Calculated properties

rhombohedral Ga3AlN4 (gallium aluminum nitride) (space group R-3m, no. 166), (0001)-plane biaxial strain: +1.5%
functional: r2SCAN+D3(BJ)
reciprocal of the direction-averaged inverse hole effective mass: 0.715 m0

tetragonal YScN2 (yttrium scandium nitride) (space group P4/mmm, no. 123)
functional: rSCAN
reciprocal of the direction-averaged inverse hole effective mass: 0.366 m0